DFT results

We ran rVV10 on monoclinic YBi3S4Se2 (space group Pm) and found that its bulk modulus B0 is 36 GPa.
When tetragonal CaYSe2 (space group P4/mmm) is calculated with DFT (LDA), the Debye characteristic temperature from elastic data is 345.8 K.
When tetragonal RbHI2 (space group I4/mcm) is calculated with r2SCAN+D3(BJ)-ATM, the total (electronic + ionic) dielectric constant is 8.2.
When tetragonal Ni2CuIn (space group I4/mmm) is calculated with DFT-r2SCAN, the ΔHf is -0.06 eV per atom.